compound	space group	system	method	remark	defect formation energy at the valence band maximum (q = 0) [eV]
galena (PbS)	Fm-3m, no. 225	interstitial K atom, at the chemical-potential limit giving the lowest formation energy, Δμ(K) = -1.47 eV (elemental reference)	r²SCAN+rVV10 with HSE06 band edges + a hydrogenic model with r²SCAN's band mass	a lower state may be missing; not checked against measurements	2.54